Computed values

| crystal | symmetry | system | method | remark | result | experimental value |
|---|---|---|---|---|---|---|
| La₅Co₂Te | Fmmm, #69 | Ni on the Co site, on 1 of 8 sublattice sites | mBEEF | - | density of states within about 0.4 eV of the Fermi level 0.918 states/eV per atom | - |
| WAl | Fd3̄m, #227 | (111) slab, 10.8-Å-thick slab | hybrid DFT (HSE06) | - | work function 4.69 eV | - |
| TiPd₃Zn₂ | P4/mmm, #123 | (110) slab, 8.1-Å-thick slab | HSE03 | - | density of states within about 0.2 eV of the Fermi level 0.422 states/eV per atom; spin polarisation near the Fermi level 9.08 %; largest spin moment on one atom 1.197 μB | - |
| LaNiO₆I | P312, #149 | (112̄0) slab, 7.8-Å-thick slab | r²SCAN+rVV10 | - | largest spin moment on one atom 0.869 μB | - |
| Sc₂MnFeCGe₂ | Cm, #8 | - | DFT-PBEsol | - | density of states within about 0.2 eV of the Fermi level 0.682 states/eV per atom; spin polarisation near the Fermi level -3.91 %; largest spin moment on one atom 0.921 μB | - |
| LaVO4 | I41/a | (001) surface, 5.9 Å film | DFT-PBEsol | - | electron affinity 3.53 eV | - |
| ZrRuAl | P31m | neutral Zr vacancy, 27-atom cell | DFT (r2SCAN) | - | density of states within about 0.4 eV of the Fermi level 0.609 states/eV per atom | - |
| Ti₂TaW₂Mo₄ | C2/m, #12 | (100) slab, 19.1-Å-thick slab | rVV10 | - | work function 4.46 eV | - |
| SrPt₂Zn₃ | P6/mmm, #191 | La on the Sr site, on 1 of 6 sublattice sites | PET-OMat-S (machine-learned potential) | - | substitution energy -0.61 eV | - |
| Ni₆HfGe₄ | P6̄m2, #187 | neutral Ni vacancy (11-fold site), 33-atom supercell, referenced to the pure elements | DFT-PBEsol | - | formation energy 1.21 eV | - |
| Co2AlSi2 | P-3m1 | Zn substituting for Al, 1 in 9 | DFT-PBEsol | - | density of states within about 0.4 eV of the Fermi level 0.368 states/eV per atom | - |
| Pb₂CdSe₃ | P3̄m1, #164 | - | vdW-DF-C09 | - | hole mass (harmonic mean over directions) 0.360 m_e | - |
| Ga₆AsSb₅ | R3, #146 | Al on the Ga site (site 4 of 4), on 1 of 12 sublattice sites | DFT (r2SCAN) | - | substitution energy -0.04 eV | - |
| BaPtSn₃ | Fmm2, #42 | - | DFT (r2SCAN) | - | bulk modulus 68 GPa | - |
| zinc-blende gallium(III) arsenide | F4̄3m, #216 | Br on the As site, on 1 of 27 sublattice sites | DFT-PBEsol | - | calculated widest gap near the Fermi level 0.213 eV; calculated gap between filled and empty levels 0.000 eV | undoped GaAs (zincblende, F-43m): band gap = 1.42 eV (298 K) |
| Mg₂Ac₄Ni₂O₁₁N | Pm, #6 | far configuration | DFT-PBEsol | - | calculated gap between filled and empty levels 0.000 eV | - |
| Ta₅Mo | P3̄m1, #164 | (101̄0) slab, 15.9-Å-thick slab | DFT-PBEsol | - | surface energy 3.12 J/m² | - |
| ScPd₇Ga₂ | I4/mmm, #139 | - | vdW-DF | doubtful: it includes the strain energy of another functional's geometry | formation energy -0.57 eV per atom | - |
| Zr₈CN₂ | C2/m, #12 | - | SOGGA | - | density of states within about 0.4 eV of the Fermi level 0.693 states/eV per atom | - |
| TaMnFeSn | F4̄3m, #216 | - | PET-OMat-S (machine-learned potential) | - | longitudinal speed of sound in a polycrystal 5.597 km/s; transverse speed of sound in a polycrystal 3.117 km/s; elastic Debye temperature 424.3 K | - |
| Sc2PtPd | Fm-3m | (110) surface, 6.9 Å film | hybrid DFT (HSE06) | doubtful: it includes the strain energy of another functional's geometry | surface energy 1.29 J/m² | - |
| Mg₂Al₃B₁₀ | P6/mmm, #191 | - | DFT-PBEsol | - | density of states within about 0.4 eV of the Fermi level 0.103 states/eV per atom | - |
| C14 MgIr₂ | - | (101̄0) slab, 4.5-Å-thick slab | optPBE-vdW | - | density of states within about 0.2 eV of the Fermi level 0.764 states/eV per atom | - |
| lithium niobate-type magnesium metatitanate | - | (112̄0) slab, 10.1-Å-thick slab | DFT-PBEsol | - | surface energy 1.42 J/m² | - |